{"formula": "RbK3C4O4", "sg": "No. 38", "xc": "DFT-PBEsol", "remark": "doubtful: the cell and its end members may not have kept one structure", "E_mix (ref. KCO and RbCO, both I4/mmm) [meV per atom]": 4.967}
{"formula": "RbKC2O2", "sg": "No. 63", "xc": "DFT-HSE06", "remark": "doubtful: the cell and its end members may not have kept one structure", "E_mix (ref. KCO and RbCO, both I4/mmm) [meV per atom]": 5.366}
{"formula": "Rb3KC4O4", "sg": "Amm2", "xc": "DFT-PBEsol", "remark": "doubtful: the cell and its end members may not have kept one structure", "E_mix (ref. KCO and RbCO, both I4/mmm) [meV per atom]": 4.184}